Simulation summary

VTe₄ (vanadium telluride) (No. 66), neutral Te monovacancy (v_Te), supercell of 30 atoms, under vanadium-rich conditions | SevenNet-0 (machine-learned potential) | formation enthalpy -0.35 eV
FrRbMnF6 (F-43m), (110) surface, 12.5 Å film | DFT (PBEsol) | max. atomic spin moment ms 2.485 Bohr magnetons